First-principles data

1. In2GaAl9N12 in P31m, trigonal: PET-MAD-S 1.6 (machine-learned potential) formation energy per atom -1.26 eV atom⁻¹
2. rock-salt AlN: PBE+D4 (remark: doubtful: it includes the strain energy of another functional's geometry) formation energy per atom -1.43 eV atom⁻¹ [experiment: AlN (P63mc): formation enthalpy = -318 kJ/mol (298.15 K)]
3. AlNbTe4 in P2/m, monoclinic: PBE+D3(BJ) formation energy per atom -0.29 eV atom⁻¹
4. Hf3TiSe8 in C2/m, monoclinic: r2SCAN+SOC (remark: doubtful: it includes the strain energy of another functional's geometry) formation energy per atom -1.46 eV atom⁻¹